Computed values

When a neutral Ti-on-Pt antisite (site 2 of 4) in Pt9Ti2Ge (P4/mmm) (24-atom cell) is calculated with MVS, the density of states within about 0.4 eV of the Fermi level is 0.603 states/eV per atom. When P on the Zn site in ZnN6 (C2) (12.5% P) is calculated with r2SCAN, the lattice constant a is 11.41 Å, the lattice constant b is 5.607 Å, the lattice constant c is 7.267 Å, the mean distance from the doped site to its 4 nearest neighbours is 2.157 Å and the change in volume per atom is 3.107 %. When a (001) film of Ti2TaNb8 (about 12 Å thick (on the ordered crystal's own axes)) is calculated with r2SCAN, the work function is 3.63 eV. We ran HSE06 on Rh on the Sn site (6-fold site) in Sn3Pt2 (P63/mmc) (16.7% Rh) and found that its density of states within about 0.4 eV of the Fermi level is 0.379 states/eV per atom. When VCo2Si3 (R3m) is calculated with HSE06, the density of states within about 0.2 eV of the Fermi level is 0.291 states/eV per atom. When the (100) surface of Pt5W (Cmmm) (5.8 Å film) is calculated with r²SCAN+SOC, the work function is 5.32 eV. When the (001) surface of Sc3GeS2 (Immm) (5.6 Å film) is calculated with r²SCAN+SOC (remark: doubtful: it includes the strain energy of another functional's geometry), the surface energy is 1.22 J/m². We ran HSE06 on the (001) surface of PtNi2 (Cmcm) (9.2 Å film) (remark: doubtful: the cells may be in different spin or electronic states, so their differences needn't come from the stated change) and found that its work function is 4.52 eV. When the (11-20) surface of Zn2HgS2Se (R3m) (7.9 Å film) is calculated with HISS, the calculated smallest direct gap is 2.732 eV. When a 2D slab of SnZrTe4 (Cmc21) (2 layers) is calculated with MS-B86bl, the ionization energy is 4.44 eV. When the (11-20) surface of NiSiP2 (P3m1) (5.2 Å film) is calculated with PBEsol, the surface energy is 1.02 J/m². We ran B3PW91 on Cu2Sc2Ba2Te3Se3 (Cm) and found that its calculated band gap is 1.35 eV. We ran r2SCAN on Ge substituting for P in SrHfP2O8 (C2/m) (1 in 6) and found that its substitution energy is 5.20 eV. When Mo5Ta4Ti (P4/mmm) is calculated with HSE06, the density of states within about 0.2 eV of the Fermi level is 0.793 states/eV per atom. When La4N2SSe2 (C2/m) is calculated with HSE06, the calculated smallest direct gap is 1.651 eV. When the (101) surface of Al4NiY2Si2 (I4/mmm) (8.0 Å film) is calculated with vdW-DF2 (remark: doubtful), the density of states within about 0.2 eV of the Fermi level is 0.497 states/eV per atom.